Relaxed structures from a DFT study of interstitial H near the interface of monoclinic ZrO2(001) on amorphous SiO2

They can include metastable forms and reference structures, such as a clean host or a free molecule. Learned potentials proposed many of the starting structures, and made any amorphous part.

A periodic cell (HO356Si78Zr100, net moment 1 μB), relaxed in HSE06:
535
Lattice="11.6852 11.6515 0 -11.4247 11.6515 0 0 0 26.6745" pbc="T T T"
O 0.55 4.126 0.095
O 2.896 8.716 0.124
O -3.532 8.908 0.123
O 8.025 8.908 0.129
O -8.059 11.43 0.11
O 3.491 11.429 0.1
O -0.816 13.502 0.147
O 0.678 15.78 0.093
O 3.026 20.371 0.127
O -0.945 1.849 0.151
O 1.189 6.812 0.24
O 1.319 18.469 0.24
O -5.186 15.845 0.362
O 6.37 15.844 0.354
O 0.599 9.388 0.528
O -8.617 13.961 0.546
O 2.937 13.96 0.541
O 0.729 21.043 0.535
O -1.82 5.357 0.56
O -1.692 17.011 0.562
Zr -5.79 11.497 0.677
Zr 5.758 11.496 0.685
O -3.904 11.937 0.65
O 7.646 11.935 0.654
O -6.087 7.098 0.819
O 5.472 7.098 0.817
Zr 3.553 6.835 1.016
Zr -1.465 9.085 1.004
Zr 3.678 18.488 1.015
Zr -1.334 20.736 1.011
Zr 0.81 2.259 1.278
Zr -3.715 4.523 1.285
Zr 0.94 13.912 1.273
Zr -3.586 16.175 1.292
Zr 9.327 12.45 1.439
Zr -2.224 12.453 1.439
Zr -6.638 14.876 1.433
Zr 4.916 14.878 1.425
Zr 0.143 5.644 1.622
Zr -9.115 10.194 1.586
Zr 2.437 10.194 1.578
Zr 0.272 17.298 1.623
Zr -4.685 8.061 1.695
Zr 6.875 8.055 1.7
O 3.682 4.938 1.81
O -10.206 11.982 1.823
O 1.344 11.981 1.813
O 3.806 16.588 1.801
O -5.635 9.826 1.911
O 5.931 9.822 1.917
O -3.032 14.366 1.857
O 8.522 14.366 1.855
O -0.816 7.425 2.05
O -0.685 19.078 2.058
O -1.354 10.796 2.433
O 10.2 10.795 2.437
O -5.916 13.13 2.397
O 5.639 13.132 2.391
O -3.757 6.227 2.493
O -3.623 17.876 2.503
O 0.917 3.825 2.587
O -8.244 8.457 2.61
O 3.312 8.457 2.606
O 1.045 15.478 2.583
O -2.854 8.739 2.748
O -0.629 1.764 2.789
O 1.741 6.328 2.84
O 8.703 8.735 2.759
O -7.657 11.057 2.826
O 3.906 11.06 2.801
O -0.5 13.417 2.784
O 1.87 17.982 2.838
O -5.056 15.699 2.881
O 6.498 15.7 2.872
O -1.139 5.173 3.264
O 1.262 9.832 3.296
O -3.226 12.223 3.317
O 8.325 12.22 3.317
O -7.864 14.532 3.268
O 3.694 14.536 3.261
O -1.008 16.826 3.268
O 1.388 21.481 3.301
O -5.617 7.661 3.526
O 5.932 7.653 3.526
Zr 2.659 4.663 3.749
Zr -11.199 11.666 3.704
Zr 0.356 11.666 3.698
Zr -4.212 13.973 3.744
Zr 7.343 13.975 3.739
Zr 2.789 16.315 3.742
Zr -1.973 7.042 3.751
Zr -6.667 9.442 3.787
Zr 4.886 9.439 3.778
Zr -1.842 18.692 3.763
Zr 4.139 12.726 4.048
Zr -2.81 10.401 4.124
Zr 8.744 10.401 4.129
Zr -7.418 12.727 4.059
Zr -0.603 3.398 4.198
Zr -5.18 5.754 4.203
Zr 1.792 8.017 4.162
Zr -0.475 15.048 4.195
Zr -5.049 17.405 4.214
Zr 1.921 19.67 4.165
O 2.089 12.455 4.441
O 4.375 5.427 4.531
O -4.831 10.117 4.501
O 6.726 10.101 4.509
O -9.466 12.445 4.459
O 4.502 17.089 4.517
O -2.614 3.063 4.555
O -0.225 7.614 4.609
O -2.486 14.717 4.558
O -0.093 19.266 4.62
O 1.31 3.679 5.147
O -0.933 10.663 5.075
O 10.622 10.661 5.08
O -5.528 12.997 5.07
O 6.028 12.997 5.063
O 1.438 15.335 5.141
O -3.279 5.995 5.152
O -7.891 8.338 5.196
O 3.665 8.336 5.192
O -3.148 17.645 5.167
O -0.296 1.483 5.389
O -2.504 8.455 5.415
O -7.117 10.812 5.394
O 4.434 10.817 5.366
O -0.166 13.137 5.382
O -4.745 15.462 5.443
O 6.81 15.466 5.431
O -2.369 20.103 5.435
O 2.105 6.127 5.454
O 2.234 17.78 5.452
O 1.372 9.059 5.945
O -7.804 13.731 5.942
O 3.75 13.734 5.931
O -0.973 4.438 5.997
O -3.205 11.417 5.956
O 8.349 11.42 5.954
O -0.844 16.089 6
O 1.505 20.714 5.955
O -5.548 6.67 6.085
O 6.007 6.673 6.093
Zr 1.611 1.752 6.34
Zr -5.209 11.054 6.341
Zr 6.34 11.05 6.335
Zr 1.742 13.406 6.328
Zr -3 4.094 6.395
Zr 3.964 6.411 6.432
Zr -0.603 8.686 6.393
Zr -2.871 15.744 6.404
Zr 4.097 18.071 6.421
Zr -0.473 20.338 6.405
Zr -1.444 12.078 6.742
Zr 10.109 12.076 6.743
Zr 5.483 14.438 6.744
Zr 0.785 5.109 6.83
Zr -3.79 7.414 6.826
Zr -8.419 9.743 6.786
Zr 3.136 9.746 6.772
Zr -6.07 14.432 6.755
Zr 0.913 16.762 6.823
Zr -3.664 19.064 6.848
O -9.386 11.544 7.093
O 2.159 11.545 7.063
O 4.421 4.582 7.198
O -4.762 9.209 7.151
O 6.814 9.215 7.177
O -2.369 13.916 7.187
O 9.192 13.916 7.188
O 4.547 16.245 7.18
O -0.131 6.916 7.286
O -0.004 18.566 7.295
O -0.602 10.377 7.674
O -5.18 12.725 7.696
O 6.371 12.73 7.689
O -0.475 22.03 7.68
O 1.654 3.393 7.76
O -2.924 5.719 7.809
O -7.528 8.04 7.808
O 4.024 8.042 7.801
O 1.782 15.052 7.752
O -2.788 17.361 7.835
O 4.839 10.607 7.928
O 0.114 1.291 8.004
O -6.713 10.604 7.981
O 0.245 12.952 7.995
O -4.331 15.305 8.048
O 7.226 15.31 8.035
O 2.485 5.957 8.086
O -2.106 8.256 8.086
O 2.61 17.621 8.084
O -1.974 19.899 8.121
O 2.019 9.397 8.534
O 2.145 21.031 8.547
O -2.543 11.74 8.556
O 8.99 11.729 8.554
O -7.122 14.108 8.581
O 4.434 14.137 8.562
O -0.323 4.744 8.664
O -4.842 7.1 8.725
O 6.7 7.083 8.728
O -0.194 16.398 8.669
Zr -10.459 11.206 8.934
Zr 1.105 11.219 8.921
Zr -3.45 13.542 8.949
Zr 8.109 13.556 8.946
Zr 3.351 4.252 9.032
Zr -5.83 8.89 8.992
Zr 5.701 8.885 9
Zr 3.487 15.908 9.018
Zr -1.231 6.573 9.129
Zr -1.098 18.214 9.133
Zr -6.694 12.265 9.326
Zr 4.863 12.267 9.295
Zr 0.156 2.925 9.42
Zr -2.096 9.926 9.391
Zr 9.433 9.94 9.405
Zr 0.301 14.574 9.416
Zr -4.392 5.264 9.471
Zr 2.516 7.649 9.498
Zr -4.272 16.908 9.484
Zr 2.646 19.279 9.492
O -8.7 11.901 9.716
O 2.845 11.965 9.668
O 7.447 9.54 9.835
O -4.09 9.606 9.783
O -1.841 2.442 9.932
O -1.704 14.098 9.932
O -6.267 16.573 9.924
O 5.281 16.592 9.914
O 0.542 7.151 9.972
O 0.662 18.823 9.98
O -0.217 10.23 10.232
O -0.108 21.858 10.235
O -4.799 12.511 10.295
O 6.776 12.502 10.295
O 2.155 14.883 10.347
O 2.02 3.202 10.354
O -2.536 5.423 10.444
O -7.111 7.817 10.431
O 4.449 7.774 10.415
O 5.109 10.427 10.456
O -2.412 17.085 10.503
O 0.465 0.978 10.612
O -6.355 10.307 10.569
O 0.607 12.65 10.61
O -4.007 14.961 10.585
O 7.534 14.975 10.567
O 2.876 5.623 10.69
O 3.003 17.3 10.681
O -1.762 7.964 10.795
O -1.655 19.571 10.865
O 2.139 8.888 11.147
O -7.077 13.285 11.113
O 4.492 13.305 11.089
O -2.512 11.047 11.186
O 9.024 10.994 11.192
O 2.255 20.566 11.156
O -0.223 3.903 11.3
O -0.09 15.561 11.301
Zr -2.27 3.66 11.639
O -4.796 6.195 11.582
Zr 7.01 10.598 11.578
Zr 2.488 12.849 11.577
Zr -9.099 12.857 11.587
Zr -2.125 15.26 11.64
O -4.658 17.859 11.596
Zr 4.753 5.976 11.688
Zr -4.425 10.54 11.662
Zr 4.89 17.627 11.678
Zr 0.142 8.308 11.763
Zr -5.254 13.87 11.834
Zr 6.299 13.896 11.821
Zr 0.263 19.964 11.787
Zr -7.676 9.544 11.94
Zr 3.954 9.522 11.928
Zr -0.708 11.616 11.884
Zr 10.806 11.612 11.885
Zr 1.569 4.621 12.078
Zr 1.711 16.274 12.063
O -3.949 8.839 12.436
O -8.506 11.227 12.38
O 3.095 11.232 12.352
Zr -2.84 18.592 12.413
Zr -3.064 7.103 12.459
O 1.483 6.917 12.624
O 7.734 8.857 12.637
O -6.379 15.527 12.55
O 5.171 15.54 12.551
O 1.615 18.574 12.623
O -0.459 9.903 12.733
O -0.327 21.557 12.747
O 2.571 2.903 12.905
O -4.174 12.342 12.931
O 7.342 12.361 12.918
O -1.728 13.302 12.882
O 9.806 13.285 12.877
O 2.703 14.568 12.893
O 4.041 7.731 13.04
O -7.533 7.778 13.047
O -2.123 4.98 13.143
O -6.055 10.612 13.138
O -3.739 14.744 13.091
O 7.807 14.756 13.08
O -1.981 16.642 13.144
O -0.976 7.111 13.249
O 5.513 10.604 13.159
O -10.754 12.255 13.222
O 0.826 12.26 13.22
O 3.303 5.423 13.329
O 3.447 17.096 13.319
O -0.816 18.74 13.296
H 7.364 8.852 13.526
Si 2.743 6.922 13.631
O -6.618 13.262 13.647
O 4.919 13.27 13.642
Si -7.395 14.772 13.592
Si 4.156 14.782 13.59
Si 2.874 18.585 13.632
O 0.471 4.813 13.684
Si -3.132 13.367 13.704
Si 8.401 13.372 13.688
O 0.624 16.438 13.689
Si -0.879 5.617 13.987
Si -0.716 17.239 14.009
O 1.6 9.877 14.312
Si -6.372 11.716 14.276
Si 5.171 11.732 14.276
O 1.725 21.511 14.313
O -3.389 7.008 14.446
O -3.286 18.637 14.423
Si -10.745 11.317 14.525
Si 0.824 11.332 14.53
O 2.324 7.461 15.104
O 10.866 11.032 15.125
O -0.683 11.056 15.114
O -7.633 11.181 15.089
O 3.918 11.185 15.093
O -7.481 15.197 15.104
O 4.067 15.21 15.101
O 2.453 19.102 15.111
O -3.22 13.342 15.327
O 8.319 13.348 15.314
O -5.285 11.905 15.443
O 6.26 11.91 15.442
O -1.046 5.397 15.587
Si 1.649 8.856 15.584
O -0.904 16.993 15.599
Si 1.783 20.5 15.593
O -2.468 9.144 15.682
O 9.1 9.086 15.664
O -9.941 11.985 15.786
O 1.618 11.997 15.797
Si -3.217 7.704 15.876
Si -3.08 19.299 15.868
O 0.117 8.723 16.066
Si -1.082 9.831 16.107
O 0.256 20.359 16.083
Si -0.956 21.451 16.109
Si -8.634 11.193 16.336
Si 2.92 11.194 16.343
Si -4.526 13.037 16.293
Si 7.022 13.044 16.288
O -4.667 7.906 16.539
O 6.898 7.891 16.529
O -5.418 14.388 16.521
O 6.124 14.39 16.523
Si -6.812 15.238 16.557
Si 4.731 15.239 16.559
O -9.016 9.647 16.699
O 2.533 9.648 16.7
O 4.765 5.157 16.889
O 4.882 16.807 16.897
O -2.289 18.486 17.045
Si -1.182 5.852 17.128
O -2.409 6.897 17.054
Si -1.048 17.458 17.14
O -7.911 14.599 17.542
O 3.629 14.592 17.537
O 0.191 6.558 17.61
O -1.197 10.417 17.591
O 10.319 10.376 17.593
O 3.547 11.945 17.614
O -8.009 11.951 17.603
O 0.313 18.186 17.616
O -6.902 7.73 17.72
O 4.663 7.729 17.712
O -4.201 12.402 17.742
O 7.355 12.404 17.734
Si -5.402 8.357 17.886
Si 6.165 8.351 17.878
Si 4.236 6.189 18.026
O -5.186 9.949 17.987
O 6.39 9.941 17.974
Si 4.359 17.841 18.034
O -1.421 4.687 18.273
O 2.656 6.086 18.261
O -1.283 16.303 18.29
O 2.779 17.738 18.273
Si -8.343 13.319 18.407
Si 3.206 13.315 18.413
O 1.511 1.679 18.747
Si -4.47 11.165 18.782
Si 7.085 11.168 18.774
O 1.637 13.32 18.759
Si 1.2 6.423 18.857
Si 1.323 18.071 18.865
Si 10.136 10.702 19.149
Si -1.41 10.703 19.152
O -4.856 7.739 19.294
O 6.709 7.732 19.287
O 5.016 5.712 19.354
O -3.015 10.799 19.418
O 8.535 10.814 19.428
O 5.142 17.363 19.36
O -0.627 12.061 19.527
O 10.935 12.06 19.487
O 1.26 7.792 19.692
O -7.424 13.365 19.716
O 4.127 13.371 19.721
O 1.371 19.449 19.686
Si -0.748 4.399 19.752
O 0.635 5.245 19.812
Si -0.611 16.04 19.776
O 0.764 16.899 19.829
Si 0.391 1.468 19.9
O -5.536 11.506 19.946
O 6.007 11.503 19.928
Si 0.527 13.113 19.924
O -0.729 9.517 20.026
O -0.609 21.179 20.039
O -0.393 2.861 20.053
O -0.246 14.51 20.091
Si -5.37 6.473 20.155
Si 6.188 6.47 20.152
O -4.133 5.482 20.396
O -4.002 17.13 20.399
O -9.727 10.189 20.516
O 1.834 10.187 20.518
Si 0.712 9.007 20.574
Si 0.833 20.663 20.577
Si -6.584 12.446 20.733
Si 4.973 12.446 20.728
O -1.719 4.841 20.974
O -1.589 16.49 20.987
O -10.24 12.625 21.246
O 1.328 12.62 21.264
Si -3.18 5.014 21.612
O -6.035 6.866 21.588
O 5.519 6.867 21.583
Si -9.337 11.313 21.631
Si 2.23 11.305 21.638
O -7.734 11.635 21.581
O 3.832 11.63 21.582
O -5.614 13.413 21.576
O 5.952 13.409 21.567
Si -3.052 16.666 21.619
O 0.552 8.572 22.131
O -6.158 15.906 22.098
O 5.398 15.902 22.093
O 0.681 20.224 22.134
O -3.652 15.251 22.206
O 7.906 15.251 22.2
Si -5.161 14.68 22.445
Si 6.398 14.677 22.439
Si 5.092 5.758 22.683
Si 5.223 17.403 22.683
O -3.193 6.192 22.751
O -3.066 17.847 22.754
O -9.802 10.688 23.076
O 1.77 10.675 23.081
O 3.601 5.881 23.233
O 3.733 17.528 23.232
Si 0.782 9.42 23.489
Si 0.906 21.078 23.49
O -5.477 5.904 23.956
O -0.636 9.931 24.047
O -5.348 14.145 23.97
O 6.206 14.142 23.964
O -5.35 17.565 23.957
O -0.516 21.58 24.047
Si -4.065 6.651 24.057
Si -3.937 18.308 24.06
O -4.315 8.225 24.314
O 7.241 8.23 24.318
O -1.194 12.365 24.439
O 10.364 12.363 24.443
O -0.202 3.005 24.522
O 1.739 4.705 24.46
O -0.078 14.661 24.519
O 1.868 16.356 24.459
O -3.149 10.476 24.563
O 8.4 10.482 24.572
Si 3.249 5.203 24.669
O 1.36 8.485 24.675
O -7.868 13.114 24.682
O 3.686 13.115 24.675
Si 3.379 16.853 24.67
O 1.49 20.149 24.677
O -0.73 5.532 24.853
Si -1.631 10.864 24.889
Si 9.92 10.864 24.894
O -0.601 17.188 24.855
Si -6.589 14.107 24.985
Si 4.967 14.106 24.981
O -7.24 15.575 25.031
O 4.315 15.574 25.033
Si 0.355 4.386 25.161
Si 0.483 16.041 25.159
Si -0.348 1.627 25.308
Si -0.22 13.281 25.302
O -3.3 6.075 25.366
Si -4.163 9.477 25.352
Si 7.389 9.479 25.361
O -3.171 17.73 25.369
O 1.281 12.736 25.748
O 3.467 6.234 25.838
O -5.492 10.279 25.774
O 6.059 10.276 25.783
O -10.271 12.732 25.756
O 3.596 17.888 25.836
Si -1.766 6.255 25.859
Si -1.636 17.91 25.861
O -1.323 7.768 26.097
Si -8.637 12.761 26.07
Si 2.915 12.761 26.062
O -1.19 19.42 26.104
Si 1.398 8.293 26.276
Si 1.528 19.951 26.278
O -6.157 13.513 26.447
O 5.396 13.51 26.443
O -1.496 10.848 26.508
O 10.058 10.848 26.512
